gas-phase formation of SiCl3SCH3 and H2 from SiHCl3 and CH3SH by protonolysis by ωB97M-V//ωB97X-D3(BJ) -> Eckart tunneling factor at the highest transition state (100 °C) 5, Eckart tunneling factor at the highest transition state (200 °C) 2.4, Eckart tunneling factor at the highest transition state (300 °C) 1.8, Eckart tunneling factor at the highest transition state (400 °C) 1.5
ligand-exchange pathway from MoO2(CH3)Br + Al(CH3)3 to MoO2(CH3)2 + Al(CH3)2Br in the gas phase by ωB97M-V//ωB97X-D3(BJ) -> Eckart tunneling factor at the highest transition state (100 °C) 1, Eckart tunneling factor at the highest transition state (200 °C) 1, Eckart tunneling factor at the highest transition state (300 °C) 1, Eckart tunneling factor at the highest transition state (400 °C) 1
gas-phase formation of SiH(CH3)(OH)2 and CH4 from SiH(CH3)2(OH) and H2O by protonolysis by ωB97M-V//ωB97X-D3(BJ) -> Eckart tunneling factor at the highest transition state (100 °C) 4.4, Eckart tunneling factor at the highest transition state (200 °C) 2.3, Eckart tunneling factor at the highest transition state (300 °C) 1.7, Eckart tunneling factor at the highest transition state (400 °C) 1.5
gas-phase formation of SiHF2CH3 and CH4 from SiHF(CH3)2 and HF by protonolysis by ωB97M-V//ωB97X-D3(BJ) -> Eckart tunneling factor at the highest transition state (100 °C) 1.8, Eckart tunneling factor at the highest transition state (200 °C) 1.4, Eckart tunneling factor at the highest transition state (300 °C) 1.3, Eckart tunneling factor at the highest transition state (400 °C) 1.2
bimolecular gas-phase abstraction step CF3 + Al(CH3)2Cl → CHF3 + Al(CH2)(CH3)Cl by ωB97M-V//ωB97X-D3(BJ) -> Eckart tunneling factor at the highest transition state (100 °C) 6.6, Eckart tunneling factor at the highest transition state (200 °C) 3.2, Eckart tunneling factor at the highest transition state (300 °C) 2.2, Eckart tunneling factor at the highest transition state (400 °C) 1.8
the gas-phase oxidative addition Cu(hfac) + N2H4 → Cu(hfac)(NH2)2, hfac: hexafluoroacetylacetonate by ωB97M-V//ωB97X-D3(BJ) (remark: spin-contaminated) -> Eckart tunneling factor at the highest transition state (100 °C) 1.3, Eckart tunneling factor at the highest transition state (200 °C) 1.2, Eckart tunneling factor at the highest transition state (300 °C) 1.1, Eckart tunneling factor at the highest transition state (400 °C) 1.1
gas-phase ligand exchange MoO2I2 + Al(N(CH3)2)3 → MoO2(N(CH3)2)I + Al(N(CH3)2)2I by ωB97M-V//ωB97X-D3(BJ) -> Eckart tunneling factor at the highest transition state (100 °C) 1, Eckart tunneling factor at the highest transition state (200 °C) 1, Eckart tunneling factor at the highest transition state (300 °C) 1, Eckart tunneling factor at the highest transition state (400 °C) 1
gas-phase PH3 activation by RhCl3 through oxidative addition to yield RhH(PH2)Cl3 by ωB97M-V//ωB97X-D3(BJ) (remark: spin-contaminated) -> Eckart tunneling factor at the highest transition state (100 °C) 1, Eckart tunneling factor at the highest transition state (200 °C) 1, Eckart tunneling factor at the highest transition state (300 °C) 1, Eckart tunneling factor at the highest transition state (400 °C) 1
ligand-exchange pathway from IrCl(CO)3 + SiH2Cl2 to IrH(CO)3 + SiHCl3 in the gas phase by ωB97M-V//ωB97X-D3(BJ) -> Eckart tunneling factor at the highest transition state (100 °C) 1, Eckart tunneling factor at the highest transition state (200 °C) 1, Eckart tunneling factor at the highest transition state (300 °C) 1, Eckart tunneling factor at the highest transition state (400 °C) 1
the gas-phase abstraction CoH(PF3)4 + Cl → Co(PF3)4 + HCl by ωB97M-V//ωB97X-D3(BJ) (ωB97X-V for some structures) -> Eckart tunneling factor at the highest transition state (100 °C) 1, Eckart tunneling factor at the highest transition state (200 °C) 1, Eckart tunneling factor at the highest transition state (300 °C) 1, Eckart tunneling factor at the highest transition state (400 °C) 1
gas-phase oxidative addition MoHCp(CO)2 + SiH2Cl2 → MoH(SiH2Cl)CpCl(CO)2 by ωB97M-V//ωB97X-D3(BJ) -> Eckart tunneling factor at the highest transition state (100 °C) 1, Eckart tunneling factor at the highest transition state (200 °C) 1, Eckart tunneling factor at the highest transition state (300 °C) 1, Eckart tunneling factor at the highest transition state (400 °C) 1
ligand-exchange pathway from HfCl4 + In(CH3)3 to Hf(CH3)Cl3 + In(CH3)2Cl in the gas phase by ωB97M-V//ωB97X-D3(BJ) -> Eckart tunneling factor at the highest transition state (100 °C) 1, Eckart tunneling factor at the highest transition state (200 °C) 1, Eckart tunneling factor at the highest transition state (300 °C) 1, Eckart tunneling factor at the highest transition state (400 °C) 1